DFT results

[r²SCAN ΔSCF on r²SCAN+rVV10 geometries] clean α-Al2O3(0001) slab, surface O atom (bonded to 2 Al, and to Si of the adsorbate; 0.3 Å above the adsorbate-free surface's top heavy atom) beside reacted SiH3(NEt2) (split into C4H12NSi (on Al and O) and H (on Al)), surface concentration Γ = 0.73 nm⁻² (remark: its lab check passed, but had no case like this; other products may be lower): O 1s XPS binding energy referred to the vacuum level of the surface before adsorption and calibrated to a single measured peak = 536.91 eV, ΔBE(O 1s) vs. the substrate peak = 1.57 eV, O 1s CLS in the initial-state approximation, relative to the substrate peak = 1.49 eV, screening component of the substrate-referenced oxygen 1s binding-energy shift = 0.08 eV
[r²SCAN ΔSCF on r²SCAN+rVV10 geometries] clean NiAl(110), O atom (bonded to N, and to Al of the surface) of intact adsorbed N2O, surface concentration Γ = 1.08 nm⁻² (remark: its lab check passed, but had no case like this; at best metastable, as a reacted form is lower): O 1s core-level binding energy (CLBE, Fermi-level reference, aligned to one measured peak) = 530.50 eV
[PBEsol ΔSCF on r²SCAN+rVV10 geometries] dried amorphous SiO2, with strained, exposed Si and 1.4 free OH per nm², surface O atom (bonded to Si, and to B of the adsorbate; 0.9 Å below the adsorbate-free surface's top heavy atom) beside reacted BCl3 (split into BCl2 (on O) and Cl (on Si)), coverage 0.69 per nm² (remark: its lab check passed, but had no case like this; one small patch, and a learned potential made the glass; the surface is metastable, as it has a lower form; other products may be lower): O 1s XPS binding energy referred to the vacuum level of the surface before adsorption and calibrated to a single measured peak = 538.66 eV, ΔBE(O 1s) vs. the substrate peak = 0.49 eV
[PBEsol ΔSCF on r²SCAN+rVV10 geometries] bare (001) surface of monoclinic HfO2, surface O atom (bonded to 2 Hf, and to Ti of the adsorbate; 0.3 Å above the adsorbate-free surface's top heavy atom; one of 2 alike) beside reacted TiCl4 (split into Cl3Ti (on Hf and O) and Cl (on Hf)), surface concentration Γ = 0.95 nm⁻² (remark: its lab check passed, but had no case like this; the surface is metastable, as it has a lower form; other products may be lower): O 1s XPS binding energy referred to the vacuum level of the surface before adsorption and calibrated to a single measured peak = 536.46 eV, ΔBE(O 1s) vs. the substrate peak = 0.27 eV
[r²SCAN ΔSCF on r²SCAN+rVV10 geometries] amorphous InGaZnO4 with 6.9 OH groups/nm², surface O atom (bonded to H and 2 Zn; accepting an H bond from O; 1.8 Å below the surface's top heavy atom; one of 2 alike) (remark: its lab check passed, but had no case like this; one small patch, and a learned potential made the glass; the surface is metastable, as it has a lower form): binding energy Eb of the oxygen 1s level with respect to the vacuum level on a scale anchored to one measured peak = 536.45 eV, ΔBE(O 1s) vs. the substrate peak = 1.90 eV, O 1s CLS in the initial-state approximation, relative to the substrate peak = 0.66 eV, screening component of the substrate-referenced oxygen 1s binding-energy shift = 1.24 eV
[PBEsol ΔSCF on r²SCAN geometries] TiN(001)/monoclinic HfO2(010)/TiN(001) capacitor with excess oxygen (7.5 atoms/nm²), mean line of the regular O atoms 3 to 5.5 Å from the metal in the monoclinic HfO2(010) in a stack (remark: one small model of the interface; the oxide's binding energies are probably too high): O 1s core-electron binding energy (CEBE) from the Fermi level, with one-line calibration to experiment = 530.70 eV
[r²SCAN ΔSCF on r²SCAN+rVV10 geometries] Mo(110)-(2×1) with 0.5 ML of O in threefold hollow sites, O atom (in C6H15O3Si; bonded to C and Si, and to Mo of the surface) of reacted Si(OEt)4 (split into C6H15O3Si (on Mo and O) and C2H5O (on Mo)), surface concentration Γ = 0.89 nm⁻² (remark: its lab check passed, but had no case like this; other products may be lower): O 1s core-level binding energy (CLBE, Fermi-level reference, aligned to one measured peak) = 532.74 eV
[r²SCAN ΔSCF on r²SCAN+rVV10 geometries] pristine copper (111) substrate, O atom (in O2S; bonded to S, and to Cu of the surface; one of 2 alike) of reacted SO2Cl2 (split into O2S (on Cu) and 2 × Cl (on Cu)), surface concentration Γ = 1.14 nm⁻² (remark: its lab check passed, but had no case like this; other products may be lower): O 1s core-level binding energy (CLBE, Fermi-level reference, aligned to one measured peak) = 530.73 eV
[r²SCAN ΔSCF on r²SCAN+rVV10 geometries] clean RuAl(110), O atom (in C5CrO5; bonded to C, and to Ru of the surface; one of 2 alike) of reacted Cr(CO)6 (split into C5CrO5 (on Al and Ru) and CO (on Al and Ru)), surface concentration Γ = 1.00 nm⁻² (remark: its lab check passed, but had no case like this; other products may be lower): O 1s core-level binding energy (CLBE, Fermi-level reference, aligned to one measured peak) = 530.74 eV
[HSE06 ΔSCF on r²SCAN+rVV10 geometries] hydroxylated bixbyite In2O3(111) surface with 3.4 bridging OH groups per nm², surface O atom (bonded to 4 In; 2.2 Å below the surface's top heavy atom; one of 3 alike): binding energy Eb of the oxygen 1s level with respect to the vacuum level on a scale anchored to one measured peak = 533.52 eV, ΔBE(O 1s) vs. the substrate peak = -0.30 eV
[r²SCAN ΔSCF on r²SCAN+rVV10 geometries] Ru(0001), with a quarter layer of O in hcp hollows (2×2), O atom (bonded to S, and to Ru of the surface) of intact adsorbed MeSO3H, coverage 0.99 per nm² (remark: its lab check passed, but had no case like this; at best metastable, as a reacted form is lower): O 1s core-level binding energy (CLBE, Fermi-level reference, aligned to one measured peak) = 532.02 eV
[HSE06 ΔSCF on r²SCAN+rVV10 geometries] bare rutile SnO2(110), O atom (in ClMoO2; bonded to Mo, and to Sn of the surface) of the adsorbed product of the step MoO2Cl2 → MoO2Cl* + Cl*, coverage 0.78 per nm² (remark: its lab check passed, but had no case like this; the product may have lower forms; less sure, as electrons probably drifted into a level that the hole pulls down): O 1s XPS binding energy referred to the vacuum level of the surface before adsorption and calibrated to a single measured peak = 537.31 eV, ΔBE(O 1s) vs. the substrate peak = 0.30 eV